DFT results

r2SCAN meta-GGA run on Ba3 O8 V2 (R-3m) finished: m*_DOS,e = 5.15 m0, density of states effective mass of holes m_dh = 5.61 m0, minimum energy separation to the next conduction band for states near the CBM = 0.19 eV, electron effective mass in the lightest direction = 2.19 m0, heaviest principal electron mass = 2.92 m0, abs(E_c↑ − E_c↓) = 0.00 eV
a calculation of effective masses (r2SCAN on HSE06's structure, without spin-orbit coupling) run on Mg2AlSbN4 (Pmn21) finished: m*_DOS,e = 0.26 m0, density of states effective mass of holes m_dh = 4.61 m0, ⟨m_h*⟩ = 1.69 m0, minimum energy separation to the next conduction band for states near the CBM = 1.71 eV, electron effective mass in the lightest direction = 0.23 m0, heaviest principal electron mass = 0.30 m0
r2SCAN+rVV10 run on As2 Sr1 Zn2 (P-3m1) finished: m*_DOS,e = 0.55 m0, density of states effective mass of holes m_dh = 0.64 m0, minimum energy separation to the next conduction band for states near the CBM = 0.57 eV, electron effective mass in the lightest direction = 0.11 m0, heaviest principal electron mass = 16.15 m0, abs(E_c↑ − E_c↓) = 0.00 eV
r2SCAN meta-GGA run on Al1 As1 S1 Zn1 (R3m) finished: m*_DOS,e = 0.20 m0, density of states effective mass of holes m_dh = 1.30 m0, minimum energy separation to the next conduction band for states near the CBM = 1.49 eV, electron effective mass in the lightest direction = 0.20 m0, heaviest principal electron mass = 0.22 m0, abs(E_c↑ − E_c↓) = 0.00 eV